Calculated properties

As on Ga's site next to Zn on Ga's site in zinc-blende GaAs (space group F-43m) (in its lowest form at each charge) was studied in HSE06 hybrid DFT, where its (0/−) acceptor level above the valence band equals 1.07 eV, its ∂(ε(0/-1) − E$_{VBM}$)/∂P equals 23 meV/GPa and its pressure coefficient of the energy separation from the (0/-1) level up to the CBM equals 94 meV/GPa.
Within r²SCAN ΔSCF on r²SCAN+rVV10 geometries, an O atom (bonded to 3 Ir of the surface) of the adsorbed product of the step RuO4 → RuO3* + O* on pristine Ir(111) (coverage 0.98 per nm²) (remark: its lab check passed, but had no case like this; the product may have lower forms) is found to have an O 1s BE (vs. E$_F$, one-point calibration to experiment) of 530.08 eV.
the L10 TiAl(101) / 7.2 O atoms per nm² / L10 TiAl(101) junction (listed from the bottom up, close-packed rows parallel, the two leads aligned) was studied in r2SCAN meta-GGA (remark: an idealized interface), where its average net charge of the interlayer's oxygen atoms from Bader partitioning equals -1.61 e, its shortest O–Al interatomic distance equals 1.84 Å and its shortest O–Ti interatomic distance equals 2.02 Å.
An O atom (neighbours Ga at 1.91 Å (which has 5 O), In at 2.04 Å (5 O), In at 2.13 Å (6 O)) in amorphous indium gallium oxide with an atomic In:Ga ratio of 1:1 (defect-free, quenched sample 6, 1 eV broadening, energy scale calibrated to ZnO's measured peak) was studied in LAK with a full core hole on r²SCAN geometries (remark: such values missed their lab check; a learned potential made the glass), where its photon energy at which the O K-edge absorption cross section first reaches 0.25 Mb equals 531.34 eV, its centroid energy of the O K-edge absorption spectrum between 528 and 548 eV equals 538.45 eV, its 1st peak energy in O K-XANES (of 3 peaks) equals 533.3 eV, its O K-edge XAS peak position (peak 2 of 3) equals 538.6 eV and its oxygen K-edge NEXAFS peak position (3rd peak out of 3) equals 543.9 eV.
Within PBEsol ΔSCF on r²SCAN+rVV10 geometries, a C atom (bonded to 3 H and Hf, and to 2 Ru of the surface) of intact adsorbed HfCp2Me2 on pristine Ru(0001) (coverage 0.99 per nm²) (remark: its lab check passed, but had no case like this; partly dissociated, with a bond stretched by over 18%) is found to have a C 1s BE (vs. E$_F$, one-point calibration to experiment) of 284.77 eV.
An O atom (neighbours Ga at 1.96 Å (which has 5 O), In at 2.08 Å (6 O), In at 2.08 Å (5 O); 2.61 Å from the defect) at an O vacancy holding one H (charge +1; as H on metal; the missing O was bonded to 4 In; nearest metals In at 2.2 Å, In at 2.2 Å, In at 2.4 Å, In at 2.6 Å and In at 3.6 Å) in amorphous In-Ga oxide (In:Ga = 2:1) was studied in LAK ΔSCF on r²SCAN geometries (remark: not checked against measurements; a learned potential made the glass; without the cell's charged background, about 0.2 eV higher per unit of positive charge), where its O 1s chemical shift in binding energy, referenced to the average of all O sites in the defect-free film equals -0.42 eV.
The 24 Ga atoms in amorphous In-Ga-Zn oxide (In:Ga:Zn = 3:2:1) (defect-free, quenched sample 4) was studied in r²SCAN with semicore states (remark: such values missed their lab check; a learned potential made the glass), where its mean absolute ⁷¹Ga NQCC (C_Q) over all Ga nuclei equals 19.4 MHz, its mean absolute ⁷¹Ga C_Q of the 14 GaO4 sites equals 16.4 MHz and its mean absolute ⁷¹Ga C_Q of the 10 GaO5 sites equals 23.5 MHz.
Within HSE06 hybrid DFT, a Si–C defect pair ($\mathrm{Si_{B}}$–$\mathrm{C_{N}}$) in h-BN (at the measured lattice, charge +1, spin 1/2, about Cs symmetry, nucleus: N with 3 B at 1.43 to 1.46 Å, 2.47 Å from the atom with the most spin, mean of 2 alike) is found to have an isotropic hyperfine parameter A$_{iso}$ of ¹⁴N of 2.76 MHz, a ¹⁴N dipolar HFCC A$_{dip}$ (A∥ = A$_{iso}$ + 2A_dip) of 1.87 MHz, a ¹⁴N nuclear quadrupole coupling constant of -0.51 MHz, a nuclear quadrupole coupling asymmetry η of 0.45, a Voronoi spin population of the atom of 0.033 electrons and an integrated s spin density inside the atomic PAW sphere of 0.001 electrons.
Within HSE06 hybrid DFT, O_i near the a-Al$_2$O$_3$/a-In$_3$GaZn$_2$O$_8$ interface (1.4 Å into the amorphous Al2O3 from interface 2, bonded to 1 Al + 2 O at charge +2, bonded to 3 Al + 1 In at charge -2) (remark: one site in one model; one charge is only metastable; the glass itself may hold the carrier; this method missed its lab check) is found to have a Fermi level above the amorphous In$_3$GaZn$_2$O$_8$ VBM at which charge states +2 and +1 have equal formation energy of -0.06 eV, a thermodynamic transition level (+2/+1), energy below the conduction band minimum of amorphous In$_3$GaZn$_2$O$_8$ of 2.32 eV, a Fermi level above the amorphous Al$_2$O$_3$ VBM at which charge states +2 and +1 have equal formation energy of 0.39 eV and a thermodynamic transition level (+2/+1), energy below the conduction band minimum of amorphous Al$_2$O$_3$ of 5.05 eV.
A free-standing [100] NW (diameter 1.49 nm) of Al$_3$Hf (space group I4/mmm, #139) (D022 structure, 40 atoms per repeat, as Al30Hf10) was studied in PBEsol on rescaled r²SCAN geometries (remark: partly reconstructed from the ideal cut; functionals differ widely on its moments), where its largest atomic moment, m$_{max}$ equals 0.07 μ_B, its minimum local magnetic moment (negative if antiparallel to the largest) equals 0.00 μ_B and its signed sum of atomic magnetic moments in the 40-atom cell equals 0.09 μ_B.
A Ti atom (in Cl3Ti; bonded to 3 Cl, and to 3 O of the surface) of the adsorbed product of the step O-H* + TiCl4 → O-TiCl3* + HCl on TiN(111), with a full layer of O in the places of the next N, and H on one O in three (coverage 1.08 per nm²) was studied in RPBE ΔSCF on r²SCAN+rVV10 geometries (remark: not checked against measurements; an idealized termination; the product may have lower forms; less sure for a transition metal in a compound), where its E$_B$(Ti 2p3/2) + Φ(adsorbate-free surface) − E$_B$(Ti 2p3/2 of Ti bonded to 4 Cl in gas-phase TiCl$_4$) equals -5.23 eV.
interfacial Cr in the Ir(111)/Ti-TiN(111) coincidence interface (Ti-terminated TiN) (one solute atom per 1.02 nm², matched at 16:13 surface cells, rotated by 13.9°, TiN strained by 0.8% and 0.8%) was studied in RPBE (remark: not checked against measurements; an idealized interface, with no sites tried inside the TiN), where its segregation energy at the most stable site, relative to a substitutional site in bulk Ir (negative = favorable segregation) equals 0.14 eV.
rock salt Zn0.67Mg0.33O with Se on 8.33% of the anion sites (stress-free, one quasi-random Zn32Mg16O44Se4 cell) was studied in r²SCAN+rVV10, where its effective coordination number of Zn equals 4.9, its d$_{mean}$(Zn), bond length equals 2.115 Å, its effective coordination number of Mg equals 5.6, its d$_{mean}$(Mg), bond length equals 2.115 Å, its effective coordination number of O equals 5.4 and its d$_{mean}$(O), bond length equals 2.108 Å.
A complex of a vanadium atom occupying a Si lattice site and a Be atom occupying a Si lattice site in 4H-SiC (4H polytype, charge -2, spin 1/2, on the hexagonal site of Si and the quasi-cubic site of Si, about Cs symmetry, nucleus: C with 2 Si at 1.83 Å, 1 V at 1.85 Å and 1 Be at 1.96 Å, 1.85 Å from the atom with the most spin) was studied in r²SCAN on HSE06 geometries, where its Voronoi spin population of the atom equals -0.065 electrons.
Within r²SCAN on HSE06 geometries, a Zn–Mg defect pair ($\mathrm{Zn_{Ga}}$–$\mathrm{Mg_{Ga}}$) in wurtzite GaN (charge -1, spin 1/2, about C1 symmetry, nucleus: Zn with 4 N at 1.99 to 2.06 Å, part of the defect, 2.06 Å from the atom with the most spin) (remark: the isotropic part lacks core polarization) is found to have a ⁶⁷Zn isotropic hyperfine interaction A$_{iso}$ of -38.8 MHz and a ⁶⁷Zn dipolar hyperfine coupling T (A∥ = a$_{iso}$ + 2T) of 6.59 MHz.
A F–Ca defect pair ($\mathrm{F_{O}}$–$\mathrm{Ca_{Ga}}$) in β-Ga$_2$O$_3$ (space group C2/m, #12) (charge +1, spin 1/2, on the O site with 3 Ga at a mean 1.91 Å and the Ga site with 6 O at a mean 2.00 Å, about C1 symmetry) was studied in r²SCAN on HSE06 geometries, where its combined contribution of all calcium atoms to the net spin magnetisation equals 0.00 electrons, its combined contribution of all fluorine atoms to the net spin magnetisation equals 0.00 electrons, its combined contribution of all gallium atoms to the net spin magnetisation equals -0.02 electrons and its combined contribution of all oxygen atoms to the net spin magnetisation equals 1.02 electrons.
a single W adatom on a free-standing WSe$_2$ (2H) monolayer at 2% biaxial compression was studied in r²SCAN+rVV10, where its stable defect charge q (E$_F$ = midgap) equals 0.00 e.
A vacancy–Hf defect pair ($\mathrm{V_{La}}$–$\mathrm{Hf_{La}}$) in hexagonal La$_2$O$_3$ (space group P-3m1, #164) (charge -3, spin 1/2, about C1 symmetry, nucleus: La with 7 O at 2.32 to 2.76 Å, 6.77 Å from the atom with the most spin) was studied in PBEsol on HSE06 geometries (remark: not fully relaxed; probably depends on the cell's size; the isotropic part lacks core polarization), where its ¹³⁹La Fermi contact hyperfine coupling equals 22.2 MHz and its lanthanum-139 axial hyperfine parameter b (with A∥ = a + 2b) equals -0.41 MHz.
Within r²SCAN+rVV10, the band of the bend of OH bonded to Si (mixed with the Si-O stretch of OH bonded to Si; motion of the slab's own bonds; the 3rd highest in wavenumber of 4 such; one mode per cell) at the reacting site after the step O-Ru(C5H5)* + HCOOH → O-Ru(O2CH)* + CpH (earlier: RuCp2 binds at O-H and loses Cp as CpH) on hydroxylated α-cristobalite SiO$_2$(101) (single silanols, 4.9 OH/nm²) (1.6 nm² cell) (remark: such values missed their lab check in r2SCAN+rVV10; the product may have lower forms) is found to have a harmonic wavenumber of 926 cm⁻¹.
Within transition-state theory on RPBE with r²SCAN+rVV10's prefactor, an indium adatom on molybdenum (211) (remark: the same calculation in r2SCAN+rVV10 missed its lab check on barriers) is found to have a single-path hopping rate in the second most favourable direction at 25 °C of 2e-05 s⁻¹, a single-path hopping rate in the second most favourable direction at 100 °C of 0.062 s⁻¹, a single-path hopping rate in the second most favourable direction at 250 °C of 600 s⁻¹ and a single-path hopping rate in the second most favourable direction at 400 °C of 96000 s⁻¹.
Within LAK on r²SCAN geometries, an In atom (bonded to 5 O at 2.06 to 2.36 Å) in amorphous In2O3 (defect-free, quenched sample 6) (remark: such values missed their lab check, which had only other elements; a learned potential made the glass) is found to have a quadrupole coupling constant C_Q of ¹¹⁵In of -298 MHz.
Within DD-PBE0 on HSE06 geometries, an interstitial Co atom ($\mathrm{Co_{i}}$) in zincblende Si$_{0.5}$Ge$_{0.5}$ (an ordered alloy, charge 0, spin 3/2, about Td symmetry, nucleus: Co with 4 Si at 2.44 to 2.45 Å and 6 Ge at 2.80 to 2.81 Å, part of the defect and with the most spin) (remark: not checked against measurements) is found to have a quadrupolar coupling constant C$_Q$ of ⁵⁹Co of 0.00 MHz.
Within LAK on r²SCAN geometries, BP (F-43m) with C on 3.12% of the P sites (1.3×10²¹ cm⁻³) (periodic array of neutral dopants, at the undoped r2SCAN lattice, no spin-orbit coupling) (remark: the same calculation in HSE06 missed its lab check) is found to have a calculated Δ(E$_C$ − E$_V$) of the pristine host with the same density p of jellium-compensated holes of 0.021 eV, an optical effective mass m*$_{opt}$ of the dopant-free host with as many holes and a uniform neutralizing background of 0.420 m0 and a bare plasma energy of the undoped host with the same number of holes in jellium of 2.10 eV.
Within RPBE//rev-vdW-DF2, Hf(HF)(NH)F3 adsorbed on Hf/N-terminated HfN(100) (remark: the same calculation in rev-vdW-DF2 missed its lab check) is found to have an energy of formation from Hf(s), HF(g), NH$_3$(g) and H$_2$(g) of -7.94 eV.
Within PBE0-D3(BJ) on r²SCAN+rVV10 geometries, the reaction Ta-O + CH3OH → Ta-OCH3 + H-O of one molecule with one Ta-O bond in amorphous Ta2O5 (at one 1.97 Å bond picked for a low transition state and for a low product, with the attacked Ta bonded to 6 O, and the leaving O to 2 Ta at an angle of 171° to the bond) (remark: a learned potential made the glass; the attacked bond doesn't fully break) is found to have a calculated HOMO–LUMO gap of the transition-state cell at Γ of 5.35 eV and a calculated supercell band gap at Γ in the product state of 5.31 eV.
Within rev-vdW-DF2, a 3-atom Ni cluster on bare AlN(10-10) (lowest form found, unreacted with the surface) (remark: the same calculation in r2SCAN+rVV10 missed its lab check; a cluster changed between flat and heaped in this method; the heaped form may be barely stable, or a saddle) is found to have an average adatom–adatom binding energy per atom of the cluster, isolated-adatom reference (positive = attractive) of 0.66 eV and an energy required to detach a single atom from the cluster onto the bare surface as an isolated adatom of 0.99 eV.
Within r²SCAN ΔSCF, a Zn atom (neighbours O at 1.97, 2.04, 2.06 and 2.37 Å; H at 1.78 Å; nearest metal Zn at 2.98 Å; 1.78 Å from the defect) at an O vacancy holding two H (charge +2; as one H on metal and a hydroxyl; the missing O was bonded to 2 In and 2 Zn; nearest metals In at 1.9 Å, Zn at 2.1 Å, Zn at 2.2 Å, Ga at 3.1 Å and In at 3.2 Å) in amorphous oxide with a metal composition of In:Ga:Zn = 1:1:4 (remark: not checked against measurements; a learned potential made the glass; without the cell's charged background, about 0.2 eV higher per unit of positive charge) is found to have a Zn 2p chemical shift in binding energy, referenced to the average of all Zn sites in the defect-free film of 0.55 eV.
A Mg atom occupying a Ge lattice site ($\mathrm{Mg_{Ge}}$) in α-quartz GeO$_2$ (net spin 4 μB at charge +2 and 3 μB at charge +1, in a metastable form at charge +2 and +1) was studied in r2SCAN meta-GGA (remark: the same atoms are lower as another defect; one charge would lose its carrier to a band; such barriers missed their lab check, and real ones can be far lower), where its ΔE$_b$ for hole capture, q = +1 (classical, from potential energy curves along the configuration coordinate) equals 0.43 eV.
the aqueous oxidation of the Si-Si bond of Si(OH)3-Si(OH)3 (a cluster model of silicon) by peracetic acid (3 further explicit waters, etchant at 1 mol/L, multistep oxidation) was studied in ωB97M-V/SMD//B3LYP-D4 (remark: this method missed its lab check), where its Gibbs free energy barrier at 25 °C (largest rise from the reactants or any preceding minimum) equals 87.4 kJ/mol, its log10 of the Eyring rate constant per bond (s⁻¹) at 25 °C and 1 M etchant equals -2.5 and its Eyring log(k$_2$/M⁻¹ s⁻¹) per bond at 25 °C and infinite dilution equals -2.5.
Within PBEsol on r²SCAN geometries, a Sc atom occupying a Si lattice site ($\mathrm{Sc_{Si}}$) in MoSi$_2$ (space group I4/mmm, #139) (remark: not checked against measurements; may not be converged with the cell's size) is found to have a defect formation energy of dissolved Sc, chemical potentials fixed by bulk Sc and bulk Si of 1.32 eV.
Hf_Mg-doped MgZnO$_2$ (Pmc21) at 12.5% site fraction, 2.6×10²¹ Hf/cm³ (ordered alloy, periodic array of neutral dopants, at the undoped r2SCAN lattice, site symmetry m, no spin-orbit coupling) was studied in HSE06 on r²SCAN geometries (remark: not checked against measurements; the host is distorted throughout the cell), where its calculated mean energy of the second-lowest impurity band in the gap above the valence band edge equals 3.60 eV, its calculated minimum energy of the second-lowest defect band within the gap, measured from the valence-band edge equals 2.89 eV, its calculated E$_{top}$ of the second-lowest in-gap impurity band − E$_{VBM}$ equals 3.78 eV, its occupation of the second-lowest in-gap impurity band equals 100 %, its Hf-projected weight of the second-lowest impurity band within the bandgap equals 15 % and its fraction on the neighbours of Hf of the second-lowest impurity band in the gap equals 18 %.
Within r²SCAN on HSE06 geometries, a vacancy–Zr defect pair ($\mathrm{V_{O}}$–$\mathrm{Zr_{Y}}$) in cubic Y$_2$O$_3$ (charge 0, spin 1/2, on the Y site with 6 O at a mean 2.28 Å, about C1 symmetry, nucleus: Y with 5 O at 2.26 to 2.32 Å, 3.75 Å from the atom with the most spin) (remark: the isotropic part lacks core polarization) is found to have an isotropic HFCC of ⁸⁹Y of -71.2 MHz and an axial component b of the ⁸⁹Y hyperfine tensor (where A∥ = a + 2b) of -4.28 MHz.